Simulation summary

crystal & space group & functional & density of states within about 0.4 eV of the Fermi energy [states/eV per atom] \\
\hline
SSe$_5$Sn$_4$Te$_2$ & P3m1, No. 156 & r2SCAN meta-GGA & 0.226 \\
Rh2Sn & Pnma & r2SCAN meta-GGA & 0.693 \\